r2SCAN+rVV10 predicts that a lone W adatom on two epitaxial Pd monolayers strained to the in-plane lattice of the underlying Cu(100) (remark: this method missed its lab check on metal adatoms; a lower site may have been missed; the added element's arrangement is assumed; one such structure, met by chance) has an adsorption energy from the free atom, once it has entered or rearranged the surface of -10.334 eV. r2SCAN+rVV10 predicts that one adsorbed aluminum atom at a step with a triangular microfacet (B type) on the (111) surface of gold (remark: this method missed its lab check on metal adatoms; one such structure, met by chance) has an adsorption energy from the free atom, once it has entered or rearranged the surface of -4.599 eV.